AgYCaSe₂S (Cmcm); r²SCAN; volume per atom 23.4 Å³/atom
Al₂MgS₄ (Fd3̄m); r²SCAN; elastic shear modulus 39.7 GPa; E 103 GPa; Poisson's ratio 0.30; density 2.60 g/cc; bulk modulus 87.4 GPa; A^U 1.5
Pt₄Pd₃Ta (I4/mmm); r²SCAN; absorption cross section per unit volume of a small sphere in water from 400 to 700 nm 12 μm²/μm³; absorption cross section per unit volume of a small sphere in water from 700 to 1350 nm 2.7 μm²/μm³
MnPSe₄ (C2/m); r2SCAN+rVV10; C46 -6.8 GPa